- cubic BaPdZn3 in Pm-3m, No. 221, pressure: 6 GPa: HSE06 hybrid DFT calculated band gap 0.00 eV
- trigonal CrPtGa in P3m1, No. 156: r2SCAN meta-GGA density of states within about 0.2 eV of the Fermi level 0.367 states/eV per atom, spin polarisation near the Fermi level 40.35 %, largest spin moment on one atom 3.659 μB
- Ta5Nb5Mn2 in Pmm2, Pmm2 order with 52% unlike pairs: rSCAN density of states within about 0.4 eV of the Fermi level 0.968 states/eV per atom
- tetragonal Ba2TiNbO6 in P4/mmm, No. 123: PBEsol+DMFT largest lasting moment of a d shell in the paramagnet 0.218 μB, largest instantaneous moment of a d shell 1.449 μB, mass enhancement of the quasiparticles 1.243
- Li2BeSnSe4 in I-4, at 1.5 GPa: r2SCAN meta-GGA volume 22.2 Å³/atom
- hexagonal Zr3CN2 in P6_3/mmc, No. 194: PET-OMat-S (machine-learned potential) energy of formation -1.43 eV/atom
- trigonal Mo3Se4Te2 in P3m1, No. 156, pressure: 3 GPa: HSE06+D3(BJ) calculated band gap 0.94 eV
- ScAg2BiS4 in P2/m: DFT (PBEsol) energy of formation -0.71 eV/atom